{"compound": "Li4Sc2TaNbS8", "space_group": "C2/m", "method": "PET-OMAD-S (machine-learned potential)", "remark": "doubtful: the cell and its end members may not have kept one structure", "ΔH_mix relative to Li2ScTaS4 (P2/m) and Li2ScNbS4 (P2/m) [meV per atom]": -1.236}